formula  symmetry  system  method  remark  result
gaseous TeMe(CF3)⁻  -  doublet, anion of: methyl(trifluoromethyl)tellurium  ωB97X-D3(BJ)  -  E_ZPE 1.307 eV
freestanding Hf0.5Zr0.5O2 membrane with (011) faces and 8 cation layers, derived from the polar oIII polymorph (Pca2_1)  -  polarization along the c axis, alternating Hf/Zr layers, coverage of 3 H2O per 37 Å² on each surface  r2SCAN on r2SCAN+rVV10 geometries  not checked against measurements  energy of the parent bulk crystal relative to the bulk monoclinic (P21/c) phase 54.6 meV per cation
reaction IrCl(CO)3(g) + 1/4 Si2H6(g) → Ir(s) + 1/2 SiCl2(g) + 3 CO(g) + 3/4 H2(g)  -  -  RPBE//rev-vdW-DF2  this method missed its lab check, putting depositions too far uphill  reaction energy from total electronic energies 1.96 eV; ΔrG at 200 °C, pi = 1 bar for every gas -0.14 eV; ΔrG at 300 °C, pi = 1 bar for every gas -0.54 eV; ΔrG at 400 °C, pi = 1 bar for every gas -0.93 eV
amorphous SiO2 with 4.1 OH/nm²  -  reaction [C2F3O2]* + Ru(EtCp)2 → EtCp* + [C2F3O2]Ru(EtCp) (Ru(EtCp)2 = bis(ethylcyclopentadienyl)ruthenium) at a full inhibitor layer of CF3COOH (bound by CF3COOH + OH* → C2O2F3* + H2O; 3.4 per nm²), less one molecule per cell,, 1.45 nm² supercell, gas pressure 10 Pa  transition-state theory on rev-vdW-DF2//r2SCAN+rVV10  not checked against measurements; a higher saddle may lie on the way; from a constrained structure, not a true saddle; one patch of a glass that a learned potential made; the slab has a lower form; with estimated vibrations  log10 of the surface reaction rate constant relative to the adsorbed state, k in s⁻¹, T = 250 °C -13.6
rutile germanium(IV) oxide  #136  substitutional hafnium impurity at the germanium site, charge-neutral  r²SCAN  -  on-site spring constant k_min of hafnium in the most compliant direction 19.4 eV/Å²; middle eigenvalue of the on-site force-constant matrix of Hf 29.1 eV/Å²; on-site force constant of Hf along the stiffest direction 38.9 eV/Å²
a-InGaZnO (In:Ga:Zn = 5:1:3)  -  H atom (neighbours In at 1.81 Å (which has 5 O), In at 2.29 Å (5 O), In at 2.42 Å (5 O); nearest O at 2.44 and 2.63 Å) at interstitial H (charge -1; as H on metal; nearest metals In at 1.8 Å, In at 2.3 Å, In at 2.4 Å, Zn at 2.7 Å and In at 3.4 Å)  HSE06 on r2SCAN geometries  such values missed their lab check, which had only other elements; a learned potential made the glass; usually not the lowest form at this charge; includes a lasting rearrangement of the glass  ²H quadrupole coupling C_Q (eQV_zz/h) 0.049 MHz; η (EFG) 0.36
4H-carborundum  -  substitutional manganese impurity at the silicon site, 4H polytype, charge -2, spin 5/2, on the hexagonal site of Si, about C3v symmetry, nucleus: C with 4 Si at 1.86 to 1.90 Å, 4.78 Å from the atom with the most spin, mean of 9 alike  r2SCAN on HSE06 geometries  in a test radical the isotropic part was over 25% off the all-electron value  isotropic HFCC for ¹³C 2.48 MHz; axial component b of the carbon-13 hyperfine tensor (A∥ = a + 2b) 0.35 MHz
Sn-substituted anatase TiO2 (1 Sn on Ti sites per 8 formula units)  -  (001)-oriented film under -2% biaxial strain, space group P-42m  DD-PBE0 on r2SCAN+rVV10 geometries  not checked against measurements; its symmetry isn't settled  theoretical bandgap energy 3.90 eV